Relaxed structures from a DFT study of the reaction Sn-O-H* + Ti(OMe)4 → Sn-O-Ti(OMe)3* + MeOH (next cycle's ligand exchange; following O-H* + SnCl4 → O-SnCl3* + HCl and then O-SnCl3* + H2O → O-SnCl2(OH)* + HCl and then O-SnCl2(OH)* + H2O → O-SnCl(OH)2* + HCl and then O-SnCl(OH)2* + H2O → O-Sn(OH)3* + HCl; the grafted Sn is bonded to one O and one OH of the surface) on α-cristobalite SiO2(101) with 4.9 single silanols per nm²

They can include metastable forms, forms that only their symmetry keeps from distorting, and reference structures, such as a clean host or a free molecule. Many lattices were held, and may come from another functional. Learned potentials proposed many of the starting structures, and made any amorphous part.

A slab (4 C, 30 H, 71 O, 32 Si, 1 Sn and 1 Ti atoms), relaxed in r2SCAN+rVV10 with the first 40 atoms held:
139
Lattice="12.8567 0 0 -2.0524 12.6918 0 0 0 27.5" pbc="T T F"
H 7.08 2.814 6
H 3.353 5.987 6
H -0.375 9.16 6
H 8.755 12.333 6
H 1.73 0.184 6.474
H 10.859 3.357 6.474
H 7.132 6.53 6.474
H 3.405 9.703 6.474
O 5.86 1.102 7.332
O 2.133 4.275 7.332
O 11.262 7.448 7.332
O 7.535 10.621 7.332
Si 6.589 2.542 7.355
Si 2.862 5.715 7.355
Si -0.866 8.888 7.355
Si 8.264 12.061 7.355
Si 2.254 0.294 7.843
O 9.266 0.518 7.774
Si 11.383 3.467 7.843
O 5.539 3.691 7.774
Si 7.656 6.64 7.843
O 1.812 6.864 7.774
Si 3.929 9.813 7.843
O 10.942 10.037 7.774
O 0 2.816 7.898
O 9.129 5.989 7.898
O 5.402 9.162 7.898
O 1.675 12.335 7.898
Si 5.232 0.017 8.345
O 2.383 1.84 8.29
Si 1.505 3.19 8.345
O 11.512 5.013 8.29
Si 10.634 6.363 8.345
O 7.785 8.186 8.29
Si 6.907 9.536 8.345
O 4.058 11.358 8.29
O 7.806 2.577 8.414
O 4.078 5.75 8.414
O 0.351 8.923 8.414
O 9.48 12.096 8.414
Si 1.651 8.065 8.848
Si 9.109 1.721 8.851
O 10.408 2.678 8.867
Si 5.376 4.89 8.852
O 6.679 5.846 8.867
O 2.953 9.022 8.867
Si 10.78 11.238 8.853
O -0.773 12.193 8.866
O 5.237 0.663 9.827
O 1.541 3.85 9.812
O 10.637 6.999 9.832
O 6.925 10.173 9.828
O 5.169 4.29 10.336
O 1.459 7.473 10.339
O 10.585 10.662 10.348
O 8.946 1.134 10.352
O 0.112 2.173 11.224
Si 4.574 0.418 11.276
Si 0.882 3.598 11.256
O 9.208 5.368 11.304
Si 10.001 6.78 11.299
O 5.501 8.503 11.274
Si 6.292 9.912 11.285
O 1.777 11.675 11.254
O -0.148 4.796 11.589
O 5.265 11.122 11.634
O 3.569 1.614 11.661
O 9.002 7.998 11.655
Si 9.46 1.37 11.872
Si 5.682 4.492 11.86
Si 1.963 7.67 11.862
Si -1.749 10.873 11.869
O 10.923 0.755 12.141
O 7.148 3.847 12.055
O 3.434 7.051 12.099
O -0.287 10.223 12.07
O 9.553 2.933 12.24
O 5.829 6.06 12.21
O -1.602 12.441 12.229
O 2.083 9.233 12.261
O 5.774 0.437 12.377
Si 12.479 1.127 12.368
O 2.044 3.636 12.374
Si 8.667 4.281 12.383
O 11.189 6.787 12.399
Si 4.986 7.423 12.382
O 7.458 9.972 12.399
Si 1.249 10.622 12.379
Si 5.064 12.318 12.688
O 8.404 0.575 12.828
Si 3.346 2.767 12.794
O 4.645 3.734 12.842
Si -0.359 5.907 12.752
O 0.922 6.902 12.838
Si 8.794 9.135 12.8
O 10.064 10.131 12.854
O -0.131 1.806 13.83
O 1.466 11.264 13.832
O 8.748 4.874 13.888
O 5.29 8 13.86
H 0.787 1.785 14.15
O 2.951 2.143 14.227
H 9.614 5.137 14.223
O -0.657 5.181 14.175
O 4.729 11.657 14.189
H -0.389 4.258 14.263
O 8.6 8.506 14.278
H 7.75 8.076 14.433
H 4.577 8.48 14.35
H 2.546 8.819 14.607
H 5.397 11.105 14.62
H 3.578 1.556 14.716
O 3.28 9.263 15.054
H 2.084 6.465 15.244
Sn 2.77 11.276 15.317
O 4.629 0.546 15.549
H 5.229 0.938 16.191
C 2.072 6.377 16.338
H 6.347 7.306 16.358
H 6.384 9.08 16.524
H 0.767 10.096 16.531
H 1.21 5.762 16.613
H 2.993 5.874 16.658
O 1.616 10.464 16.8
O 4.168 10.835 16.778
O 1.956 7.642 16.947
C 6.097 8.142 17.02
O 4.732 8.137 17.308
Ti 3.146 8.965 17.296
H 5.054 12.604 17.407
C 4.486 11.757 17.815
H 6.676 8.048 17.945
H 3.584 12.124 18.319
H 5.106 11.249 18.557
O 2.884 9.368 19.042
H 1.256 10.563 19.479
H 0.962 8.81 19.56
C 1.699 9.599 19.759
H 1.921 9.607 20.831

A slab (4 C, 30 H, 71 O, 32 Si, 1 Sn and 1 Ti atoms), relaxed in r2SCAN+rVV10 with the first 40 atoms held:
139
Lattice="12.8567 0 0 -2.0524 12.6918 0 0 0 27.5" pbc="T T F"
H 7.08 2.814 6
H 3.353 5.987 6
H -0.375 9.16 6
H 8.755 12.333 6
H 1.73 0.184 6.474
H 10.859 3.357 6.474
H 7.132 6.53 6.474
H 3.405 9.703 6.474
O 5.86 1.102 7.332
O 2.133 4.275 7.332
O 11.262 7.448 7.332
O 7.535 10.621 7.332
Si 6.589 2.542 7.355
Si 2.862 5.715 7.355
Si -0.866 8.888 7.355
Si 8.264 12.061 7.355
Si 2.254 0.294 7.843
O 9.266 0.518 7.774
Si 11.383 3.467 7.843
O 5.539 3.691 7.774
Si 7.656 6.64 7.843
O 1.812 6.864 7.774
Si 3.929 9.813 7.843
O 10.942 10.037 7.774
O 0 2.816 7.898
O 9.129 5.989 7.898
O 5.402 9.162 7.898
O 1.675 12.335 7.898
Si 5.232 0.017 8.345
O 2.383 1.84 8.29
Si 1.505 3.19 8.345
O 11.512 5.013 8.29
Si 10.634 6.363 8.345
O 7.785 8.186 8.29
Si 6.907 9.536 8.345
O 4.058 11.358 8.29
O 7.806 2.577 8.414
O 4.078 5.75 8.414
O 0.351 8.923 8.414
O 9.48 12.096 8.414
Si 1.649 8.061 8.85
Si 9.108 1.72 8.852
O 10.409 2.678 8.868
Si 5.375 4.891 8.852
O 6.682 5.843 8.868
O 2.952 9.018 8.867
Si 10.776 11.239 8.851
O -0.774 12.191 8.867
O 5.266 0.685 9.818
O 1.557 3.827 9.825
O 10.655 6.984 9.838
O 6.932 10.196 9.818
O 5.154 4.305 10.34
O 1.453 7.443 10.334
O 10.544 10.671 10.345
O 8.941 1.144 10.358
O 1.757 11.693 11.149
O 0.11 2.172 11.248
O 5.556 8.47 11.214
Si 4.589 0.412 11.256
Si 0.913 3.58 11.275
O 9.262 5.343 11.341
Si 10.043 6.761 11.313
Si 6.311 9.897 11.271
O -0.087 4.807 11.607
O 3.594 1.612 11.659
O 9.038 7.971 11.67
O 5.263 11.072 11.663
Si 1.998 7.699 11.836
Si 9.44 1.353 11.886
Si 5.684 4.496 11.858
Si -1.756 10.862 11.854
O 7.151 3.84 12.016
O -0.291 10.206 11.978
O 10.911 0.743 12.14
O 3.46 7.063 12.065
O 2.106 9.273 12.136
O 5.839 6.055 12.239
O -1.614 12.427 12.241
O 9.537 2.909 12.292
Si 1.241 10.634 12.276
O 5.767 0.392 12.379
Si 12.465 1.112 12.376
O 2.062 3.596 12.41
Si 8.659 4.266 12.394
O 11.24 6.777 12.41
Si 5.013 7.439 12.357
O 7.487 9.958 12.375
Si 5.052 12.27 12.717
O 8.384 0.547 12.826
Si 3.381 2.739 12.812
Si -0.291 5.921 12.762
Si 8.809 9.118 12.799
O 4.661 3.735 12.855
O 0.979 6.944 12.873
O 10.09 10.102 12.864
O 1.427 11.313 13.707
O -0.16 1.79 13.843
O 5.288 8.084 13.805
O 8.673 4.867 13.901
H 0.752 1.754 14.174
H -0.47 4.232 14.205
O -0.501 5.198 14.204
H 9.476 5.291 14.219
O 4.738 11.605 14.219
O 3.029 2.108 14.253
O 8.575 8.481 14.271
H 4.506 8.571 14.264
H 7.68 8.143 14.412
H 5.264 10.822 14.444
H 3.622 1.461 14.705
H 1.848 7.237 14.844
O 3.368 9.236 14.929
Sn 2.657 11.078 15.242
H 3.37 5.502 15.381
H 1.644 5.037 15.543
O 4.576 0.328 15.64
H 6 6.657 15.842
O 2.033 7.062 15.782
C 2.437 5.68 15.924
H 0.541 9.765 15.946
H 5.337 0.669 16.12
O 1.334 10.043 16.418
H 6.638 8.062 16.729
Ti 3.134 8.627 16.744
C 5.932 7.224 16.776
H 2.59 5.51 16.987
O 4.633 7.705 16.962
O 3.773 10.56 17.024
H 6.209 6.578 17.616
H 4.085 12.203 18.24
O 2.315 8.337 18.336
C 3.573 11.235 18.263
H 2.507 11.395 18.458
H 0.644 9.481 18.723
H 0.425 7.721 18.845
C 1.122 8.546 19.034
H 3.997 10.637 19.073
H 1.327 8.583 20.11

A slab (4 C, 30 H, 71 O, 32 Si, 1 Sn and 1 Ti atoms), relaxed in r2SCAN+rVV10 with the first 40 atoms held:
139
Lattice="12.8567 0 0 -2.0524 12.6918 0 0 0 27.5" pbc="T T F"
H 7.08 2.814 6
H 3.353 5.987 6
H -0.375 9.16 6
H 8.755 12.333 6
H 1.73 0.184 6.474
H 10.859 3.357 6.474
H 7.132 6.53 6.474
H 3.405 9.703 6.474
O 5.86 1.102 7.332
O 2.133 4.275 7.332
O 11.262 7.448 7.332
O 7.535 10.621 7.332
Si 6.589 2.542 7.355
Si 2.862 5.715 7.355
Si -0.866 8.888 7.355
Si 8.264 12.061 7.355
Si 2.254 0.294 7.843
O 9.266 0.518 7.774
Si 11.383 3.467 7.843
O 5.539 3.691 7.774
Si 7.656 6.64 7.843
O 1.812 6.864 7.774
Si 3.929 9.813 7.843
O 10.942 10.037 7.774
O 0 2.816 7.898
O 9.129 5.989 7.898
O 5.402 9.162 7.898
O 1.675 12.335 7.898
Si 5.232 0.017 8.345
O 2.383 1.84 8.29
Si 1.505 3.19 8.345
O 11.512 5.013 8.29
Si 10.634 6.363 8.345
O 7.785 8.186 8.29
Si 6.907 9.536 8.345
O 4.058 11.358 8.29
O 7.806 2.577 8.414
O 4.078 5.75 8.414
O 0.351 8.923 8.414
O 9.48 12.096 8.414
Si 1.646 8.066 8.85
Si 9.109 1.72 8.855
O 10.409 2.677 8.866
Si 5.377 4.892 8.855
O 6.68 5.848 8.865
O 2.957 9.013 8.868
Si 10.78 11.238 8.851
O -0.774 12.192 8.866
O 5.23 0.655 9.828
O 1.535 3.845 9.813
O 10.688 7.004 9.82
O 6.927 10.165 9.839
O 1.4 7.494 10.339
O 10.567 10.653 10.34
O 8.946 1.149 10.362
O 5.191 4.32 10.355
O 0.15 2.118 11.223
O 9.242 5.304 11.201
Si 4.598 0.391 11.291
Si 0.888 3.562 11.256
Si 10.019 6.726 11.253
O 5.515 8.476 11.254
Si 6.303 9.892 11.3
O 1.819 11.637 11.275
O -0.17 4.735 11.6
O 8.987 7.921 11.581
O 3.575 1.58 11.677
O 5.287 11.085 11.7
Si 9.452 1.351 11.891
Si 5.678 4.508 11.89
Si 1.923 7.652 11.859
Si 11.104 10.825 11.859
O 3.397 7 11.981
O -0.282 10.186 12.015
O 10.926 0.752 12.141
O 7.163 3.911 12.109
O 9.54 2.913 12.292
O 5.786 6.071 12.296
Si 4.91 7.425 12.331
O 2.079 9.198 12.306
O -1.625 12.384 12.262
O 5.815 0.448 12.364
Si 12.488 1.091 12.374
O 2.057 3.622 12.364
Si 8.706 4.293 12.355
O 11.169 6.739 12.391
O 7.465 9.875 12.429
Si 1.243 10.595 12.393
Si -0.376 5.861 12.747
O 8.416 0.545 12.844
Si 3.347 2.741 12.797
O 4.655 3.705 12.847
O 0.907 6.845 12.831
Si 8.809 9.021 12.757
O 10.06 10.045 12.825
Si 5.062 12.279 12.767
O -0.115 1.779 13.831
O 8.911 5.025 13.804
O 4.894 8.1 13.808
O 1.378 11.261 13.832
H 0.807 1.771 14.143
O 2.946 2.143 14.237
H 9.813 4.99 14.156
O -0.724 5.141 14.168
H 8.667 7.308 14.179
O 8.601 8.272 14.182
H 5.674 8.513 14.216
H -0.367 4.255 14.308
O 4.691 11.702 14.251
H 3.397 9.108 14.604
H 3.609 1.589 14.737
H 5.278 11.03 14.701
H 5.602 0.886 15.092
H 7.695 11.011 15.073
O 4.744 0.695 15.487
O 3.2 9.543 15.452
Sn 2.393 11.415 15.532
H 4.373 6.034 15.626
O 6.044 9.914 15.635
H 2.851 6.939 15.836
C 7.31 10.496 15.96
H 8.016 9.715 16.245
C 3.756 6.585 16.344
H 0.054 11.23 16.297
H 7.203 11.22 16.774
O 0.886 11.273 16.781
O 4.488 7.668 16.86
Ti 4.722 9.44 16.875
H 3.469 5.914 17.16
O 3.748 11.161 17.151
H 5.965 0.381 17.922
C 3.727 12.053 18.27
O 5.519 9.573 18.483
H 2.747 12.012 18.752
H 4.507 11.751 18.971
H 5.477 7.708 19.356
C 5.761 8.741 19.589
H 6.825 8.771 19.843
H 5.186 9.087 20.454

A slab (4 C, 30 H, 71 O, 32 Si, 1 Sn and 1 Ti atoms), relaxed in r2SCAN+rVV10 with the first 40 atoms held:
139
Lattice="12.8567 0 0 -2.0524 12.6918 0 0 0 27.5" pbc="T T F"
H 7.08 2.814 6
H 3.353 5.987 6
H -0.375 9.16 6
H 8.755 12.333 6
H 1.73 0.184 6.474
H 10.859 3.357 6.474
H 7.132 6.53 6.474
H 3.405 9.703 6.474
O 5.86 1.102 7.332
O 2.133 4.275 7.332
O 11.262 7.448 7.332
O 7.535 10.621 7.332
Si 6.589 2.542 7.355
Si 2.862 5.715 7.355
Si -0.866 8.888 7.355
Si 8.264 12.061 7.355
Si 2.254 0.294 7.843
O 9.266 0.518 7.774
Si 11.383 3.467 7.843
O 5.539 3.691 7.774
Si 7.656 6.64 7.843
O 1.812 6.864 7.774
Si 3.929 9.813 7.843
O 10.942 10.037 7.774
O 0 2.816 7.898
O 9.129 5.989 7.898
O 5.402 9.162 7.898
O 1.675 12.335 7.898
Si 5.232 0.017 8.345
O 2.383 1.84 8.29
Si 1.505 3.19 8.345
O 11.512 5.013 8.29
Si 10.634 6.363 8.345
O 7.785 8.186 8.29
Si 6.907 9.536 8.345
O 4.058 11.358 8.29
O 7.806 2.577 8.414
O 4.078 5.75 8.414
O 0.351 8.923 8.414
O 9.48 12.096 8.414
Si 5.382 4.899 8.849
Si 1.644 8.062 8.843
Si 10.775 11.238 8.847
Si 9.105 1.719 8.852
O 10.41 2.672 8.866
O 6.685 5.852 8.863
O 2.951 9.014 8.869
O -0.773 12.188 8.868
O 5.248 0.628 9.834
O 10.672 7.02 9.818
O 6.951 10.177 9.827
O 1.574 3.773 9.861
O 1.404 7.42 10.306
O 10.516 10.664 10.33
O 8.906 1.149 10.353
O 5.218 4.363 10.36
O 5.54 8.504 11.25
Si 4.631 0.41 11.306
O 0.14 2.126 11.305
Si 0.97 3.516 11.337
O 9.351 5.289 11.251
Si 10.073 6.738 11.285
Si 6.34 9.907 11.293
O 1.784 11.702 11.373
O 3.657 1.648 11.64
O -0.016 4.75 11.686
O 9.019 7.893 11.677
O 5.325 11.11 11.669
Si 1.988 7.644 11.792
Si -1.742 10.806 11.825
Si 9.456 1.328 11.865
Si 5.75 4.592 11.872
O 3.451 6.982 11.931
O -0.281 10.131 11.856
O 10.92 0.671 12.024
O 7.217 3.948 12.069
O 2.142 9.213 12.112
O 9.582 2.881 12.285
O 5.865 6.145 12.308
Si 1.215 10.526 12.338
O -1.588 12.361 12.257
O 5.846 0.456 12.371
Si 12.456 1.029 12.368
Si 8.764 4.273 12.372
O 11.276 6.769 12.367
Si 4.938 7.475 12.35
O 7.511 9.897 12.407
O 2.095 3.481 12.512
Si 3.508 2.744 12.827
O 4.709 3.826 12.832
Si -0.279 5.911 12.778
Si 8.84 9.051 12.805
O 10.11 10.049 12.837
Si 5.088 12.282 12.752
O 8.433 0.553 12.857
O 0.995 6.922 12.865
O 8.912 4.948 13.847
O 4.967 8.208 13.794
O 12.578 1.655 13.87
O 1.221 10.952 13.874
H 9.811 5.059 14.186
O -0.631 5.262 14.23
O 4.749 11.591 14.208
O 3.527 2.046 14.294
H 4.118 8.272 14.305
O 8.705 8.422 14.289
H 5.139 10.716 14.345
H 0.406 1.286 14.435
H -0.237 4.407 14.433
H 8.233 7.587 14.37
H 4.443 2.008 14.681
H 1.973 8.06 14.658
H 6.533 3.525 14.843
H 7.915 2.409 14.918
O 2.661 8.566 15.114
H 7.485 12.526 15.077
H 3.844 0.255 15.207
O 6.048 1.575 15.293
C 6.954 2.668 15.376
Sn 2.007 10.406 15.614
H 7.194 10.972 15.897
O 2.253 12.412 15.874
C 7.229 12.061 16.036
H 5.282 9.271 16.324
Ti 6.282 0.05 16.369
H 7.133 2.955 16.42
O 6.004 12.55 16.509
O 3.793 10.708 16.607
H 8.018 12.287 16.762
O 0.575 10.08 16.903
H 0.385 9.142 17.005
C 4.656 9.693 17.118
H 4.066 8.886 17.557
H 4.575 2.292 17.668
H 5.294 10.134 17.887
O 5.914 0.747 17.979
C 4.791 1.493 18.389
H 3.908 0.848 18.466
H 4.998 1.939 19.366

A slab (4 C, 30 H, 71 O, 32 Si, 1 Sn and 1 Ti atoms), relaxed in r2SCAN+rVV10 with the first 40 atoms held:
139
Lattice="12.8567 0 0 -2.0524 12.6918 0 0 0 27.5" pbc="T T F"
H 7.08 2.814 6
H 3.353 5.987 6
H -0.375 9.16 6
H 8.755 12.333 6
H 1.73 0.184 6.474
H 10.859 3.357 6.474
H 7.132 6.53 6.474
H 3.405 9.703 6.474
O 5.86 1.102 7.332
O 2.133 4.275 7.332
O 11.262 7.448 7.332
O 7.535 10.621 7.332
Si 6.589 2.542 7.355
Si 2.862 5.715 7.355
Si -0.866 8.888 7.355
Si 8.264 12.061 7.355
Si 2.254 0.294 7.843
O 9.266 0.518 7.774
Si 11.383 3.467 7.843
O 5.539 3.691 7.774
Si 7.656 6.64 7.843
O 1.812 6.864 7.774
Si 3.929 9.813 7.843
O 10.942 10.037 7.774
O 0 2.816 7.898
O 9.129 5.989 7.898
O 5.402 9.162 7.898
O 1.675 12.335 7.898
Si 5.232 0.017 8.345
O 2.383 1.84 8.29
Si 1.505 3.19 8.345
O 11.512 5.013 8.29
Si 10.634 6.363 8.345
O 7.785 8.186 8.29
Si 6.907 9.536 8.345
O 4.058 11.358 8.29
O 7.806 2.577 8.414
O 4.078 5.75 8.414
O 0.351 8.923 8.414
O 9.48 12.096 8.414
Si 9.109 1.72 8.854
O 10.409 2.677 8.867
Si 5.377 4.892 8.854
O 6.68 5.849 8.866
Si 1.646 8.065 8.85
O 2.956 9.014 8.868
Si 10.781 11.237 8.854
O -0.774 12.194 8.866
O 5.223 0.658 9.828
O 1.532 3.846 9.813
O 10.687 7.003 9.82
O 6.923 10.166 9.838
O 1.406 7.488 10.339
O 10.584 10.655 10.347
O 8.941 1.151 10.362
O 5.191 4.318 10.354
O 0.137 2.128 11.224
O 9.225 5.314 11.202
Si 10.01 6.733 11.25
Si 4.583 0.401 11.289
Si 0.879 3.569 11.255
O 5.495 8.488 11.253
Si 6.291 9.899 11.296
O 1.804 11.647 11.276
O -0.178 4.746 11.592
O 8.981 7.934 11.567
O 3.564 1.591 11.677
O 5.28 11.099 11.692
Si 9.445 1.36 11.889
Si 5.672 4.512 11.889
Si 1.917 7.654 11.863
Si -1.752 10.835 11.874
O 3.389 7.001 12.008
O 10.917 0.758 12.143
O 7.154 3.913 12.12
O -0.282 10.204 12.062
O 9.535 2.923 12.287
O 5.784 6.078 12.286
Si 4.906 7.43 12.333
O 2.077 9.201 12.295
O -1.635 12.397 12.268
O 5.803 0.461 12.362
Si 12.478 1.101 12.377
O 2.045 3.632 12.366
Si 8.697 4.301 12.357
O 11.154 6.743 12.393
O 7.451 9.88 12.427
Si 1.254 10.602 12.408
Si -0.387 5.866 12.744
Si 8.798 9.027 12.749
O 8.405 0.559 12.843
Si 3.335 2.752 12.799
O 4.643 3.716 12.847
O 0.893 6.854 12.832
O 10.045 10.054 12.824
Si 5.052 12.295 12.756
O -0.134 1.798 13.831
O 8.908 5.028 13.807
O 4.921 8.105 13.814
O 1.455 11.262 13.839
H 9.815 5 14.149
H 0.779 1.758 14.166
O 2.936 2.156 14.239
O -0.735 5.138 14.16
H 8.667 7.301 14.16
O 8.577 8.264 14.165
H 5.727 8.497 14.188
O 4.687 11.713 14.244
H -0.382 4.248 14.291
H 3.591 1.595 14.739
H 3.456 9.075 14.692
H 5.309 11.067 14.687
H 7.741 11.148 14.955
H 5.585 0.933 15.053
O 4.754 0.716 15.489
O 3.282 9.548 15.525
Sn 2.462 11.425 15.527
O 6.153 10.002 15.6
H 4.548 6.063 15.687
C 7.425 10.607 15.854
H 3.028 6.955 15.951
H 8.163 9.835 16.076
C 3.962 6.626 16.421
O 0.911 11.261 16.716
H 7.356 11.311 16.689
O 4.704 7.732 16.87
Ti 4.878 9.513 16.869
O 3.887 11.23 17.132
H 3.725 5.973 17.267
H 6.963 0.307 17.511
H 1.179 11.111 17.627
C 4.218 12.309 18.004
H 5.364 0.169 18.266
O 5.715 9.696 18.455
H 4.688 11.907 18.903
H 5.971 7.811 19.251
C 6.142 8.864 19.504
H 7.211 9.021 19.682
H 5.597 9.107 20.423

A slab (4 C, 30 H, 71 O, 32 Si, 1 Sn and 1 Ti atoms), relaxed in r2SCAN+rVV10 with the first 40 atoms held:
139
Lattice="12.8567 0 0 -2.0524 12.6918 0 0 0 27.5" pbc="T T F"
H 7.08 2.814 6
H 3.353 5.987 6
H -0.375 9.16 6
H 8.755 12.333 6
H 1.73 0.184 6.474
H 10.859 3.357 6.474
H 7.132 6.53 6.474
H 3.405 9.703 6.474
O 5.86 1.102 7.332
O 2.133 4.275 7.332
O 11.262 7.448 7.332
O 7.535 10.621 7.332
Si 6.589 2.542 7.355
Si 2.862 5.715 7.355
Si -0.866 8.888 7.355
Si 8.264 12.061 7.355
Si 2.254 0.294 7.843
O 9.266 0.518 7.774
Si 11.383 3.467 7.843
O 5.539 3.691 7.774
Si 7.656 6.64 7.843
O 1.812 6.864 7.774
Si 3.929 9.813 7.843
O 10.942 10.037 7.774
O 0 2.816 7.898
O 9.129 5.989 7.898
O 5.402 9.162 7.898
O 1.675 12.335 7.898
Si 5.232 0.017 8.345
O 2.383 1.84 8.29
Si 1.505 3.19 8.345
O 11.512 5.013 8.29
Si 10.634 6.363 8.345
O 7.785 8.186 8.29
Si 6.907 9.536 8.345
O 4.058 11.358 8.29
O 7.806 2.577 8.414
O 4.078 5.75 8.414
O 0.351 8.923 8.414
O 9.48 12.096 8.414
Si 9.109 1.72 8.854
O 10.409 2.677 8.867
Si 5.378 4.892 8.854
O 6.68 5.849 8.866
Si 1.646 8.066 8.85
O 2.956 9.015 8.868
Si 10.78 11.237 8.852
O -0.774 12.193 8.868
O 5.224 0.653 9.83
O 1.533 3.844 9.814
O 10.687 7.006 9.819
O 6.926 10.166 9.838
O 1.408 7.49 10.34
O 10.571 10.653 10.341
O 8.944 1.149 10.361
O 5.194 4.317 10.355
O 0.149 2.122 11.231
O 9.236 5.31 11.201
Si 10.014 6.732 11.25
Si 4.594 0.399 11.296
Si 0.886 3.566 11.259
O 5.505 8.487 11.257
Si 6.298 9.899 11.298
O 1.814 11.646 11.296
O -0.173 4.738 11.602
O 8.982 7.928 11.575
O 3.575 1.589 11.681
O 5.287 11.098 11.693
Si 9.452 1.356 11.888
Si 5.68 4.51 11.889
Si 1.924 7.653 11.863
Si 11.104 10.826 11.862
O 3.397 7.002 12.002
O -0.283 10.188 12.028
O 10.924 0.752 12.137
O 7.163 3.911 12.116
O 9.544 2.919 12.285
O 5.792 6.076 12.284
Si 4.914 7.428 12.334
O 2.08 9.2 12.303
O -1.627 12.386 12.264
O 5.814 0.46 12.365
Si 12.485 1.092 12.377
O 2.054 3.63 12.368
Si 8.707 4.296 12.356
O 11.163 6.747 12.388
O 7.46 9.882 12.427
Si 1.243 10.594 12.408
Si -0.382 5.868 12.745
O 8.416 0.556 12.846
Si 3.346 2.752 12.801
O 4.653 3.716 12.849
O 0.902 6.849 12.832
Si 8.803 9.026 12.753
O 10.056 10.048 12.825
Si 5.063 12.291 12.762
O -0.128 1.773 13.838
O 8.919 5.023 13.805
O 4.92 8.096 13.816
O 1.383 11.238 13.856
H 9.825 4.994 14.148
H 0.793 1.769 14.151
O 2.948 2.155 14.242
O -0.743 5.155 14.167
H 8.674 7.311 14.176
O 8.586 8.274 14.175
H 5.715 8.494 14.207
O 4.696 11.708 14.246
H -0.364 4.282 14.329
H 3.479 9.102 14.629
H 3.607 1.593 14.737
H 5.301 11.051 14.696
H 7.742 11.064 15.04
H 5.599 0.89 15.083
O 4.744 0.689 15.482
O 3.269 9.546 15.47
Sn 2.431 11.404 15.535
O 6.101 9.963 15.629
H 4.399 6.075 15.7
C 7.366 10.558 15.936
H 2.894 6.989 15.974
H 8.079 9.786 16.227
C 3.82 6.634 16.441
H 0.114 11.141 16.359
H 7.26 11.292 16.741
O 0.956 11.226 16.818
O 4.579 7.718 16.915
Ti 4.8 9.493 16.892
O 3.802 11.194 17.15
H 3.569 5.97 17.275
H 5.881 0.419 17.919
C 3.745 12.081 18.271
O 5.625 9.665 18.482
H 2.789 11.955 18.785
H 4.57 11.846 18.946
H 5.684 7.813 19.384
C 5.918 8.863 19.597
H 6.981 8.952 19.841
H 5.334 9.193 20.463

A slab (18 H, 67 O, 32 Si and 1 Sn atoms), relaxed in r2SCAN+rVV10 with the first 40 atoms held:
118
Lattice="12.8567 0 0 -2.0524 12.6918 0 0 0 27.5" pbc="T T F"
H 7.08 2.814 6
H 3.353 5.987 6
H -0.375 9.16 6
H 8.755 12.333 6
H 1.73 0.184 6.474
H 10.859 3.357 6.474
H 7.132 6.53 6.474
H 3.405 9.703 6.474
O 5.86 1.102 7.332
O 2.133 4.275 7.332
O 11.262 7.448 7.332
O 7.535 10.621 7.332
Si 6.589 2.542 7.355
Si 2.862 5.715 7.355
Si -0.866 8.888 7.355
Si 8.264 12.061 7.355
Si 2.254 0.294 7.843
O 9.266 0.518 7.774
Si 11.383 3.467 7.843
O 5.539 3.691 7.774
Si 7.656 6.64 7.843
O 1.812 6.864 7.774
Si 3.929 9.813 7.843
O 10.942 10.037 7.774
O 0 2.816 7.898
O 9.129 5.989 7.898
O 5.402 9.162 7.898
O 1.675 12.335 7.898
Si 5.232 0.017 8.345
O 2.383 1.84 8.29
Si 1.505 3.19 8.345
O 11.512 5.013 8.29
Si 10.634 6.363 8.345
O 7.785 8.186 8.29
Si 6.907 9.536 8.345
O 4.058 11.358 8.29
O 7.806 2.577 8.414
O 4.078 5.75 8.414
O 0.351 8.923 8.414
O 9.48 12.096 8.414
Si 9.11 1.721 8.849
O 10.409 2.679 8.866
Si 5.379 4.893 8.855
O 6.68 5.85 8.865
Si 1.648 8.065 8.852
O 2.955 9.018 8.868
Si 10.776 11.237 8.85
O -0.773 12.188 8.868
O 5.237 0.644 9.835
O 1.541 3.833 9.822
O 10.672 7.014 9.818
O 6.919 10.166 9.834
O 8.947 1.142 10.35
O 1.437 7.48 10.342
O 10.531 10.654 10.335
O 5.201 4.322 10.357
O 0.164 2.109 11.233
O 9.225 5.323 11.2
Si 4.595 0.395 11.295
Si 0.901 3.552 11.273
Si 10.007 6.741 11.256
O 5.495 8.503 11.284
Si 6.289 9.914 11.294
O 1.797 11.651 11.291
O -0.154 4.728 11.619
O 8.976 7.932 11.606
O 3.584 1.593 11.669
O 5.28 11.122 11.667
Si 11.086 10.812 11.848
Si 9.471 1.364 11.867
Si 5.694 4.512 11.89
Si 1.934 7.656 11.872
O -0.304 10.154 11.949
O 10.934 0.741 12.115
O 7.174 3.908 12.115
O 3.411 7.031 12.061
O 9.572 2.928 12.247
O 5.805 6.079 12.288
O 2.073 9.211 12.287
O -1.62 12.367 12.257
O 5.797 0.442 12.388
Si 12.493 1.074 12.374
O 2.062 3.602 12.394
Si 8.719 4.295 12.353
O 11.166 6.743 12.383
Si 4.935 7.434 12.372
O 7.463 9.936 12.407
Si 1.203 10.578 12.363
Si -0.378 5.869 12.749
Si 5.082 12.312 12.739
O 8.419 0.588 12.824
Si 3.372 2.74 12.808
O 4.666 3.716 12.846
O 0.901 6.856 12.829
Si 8.775 9.053 12.76
O 10.063 10.029 12.832
O -0.134 1.751 13.836
O 8.944 4.993 13.81
O 1.263 11.208 13.829
O 5.041 8.101 13.863
H 0.768 1.702 14.189
O 3.013 2.112 14.248
H 9.848 4.942 14.156
O -0.746 5.178 14.177
O 8.432 8.34 14.181
O 4.758 11.724 14.237
H 8.773 7.448 14.321
H 5.916 8.075 14.275
H -0.316 4.342 14.393
H 3.657 1.561 14.749
H 5.387 11.132 14.661
H 3.764 9.297 15.001
H 5.651 0.616 15.298
Sn 2.262 11.255 15.51
O 4.755 0.48 15.63
O 3.429 9.719 15.809
O 0.97 11.152 16.962
H 0.833 10.242 17.246
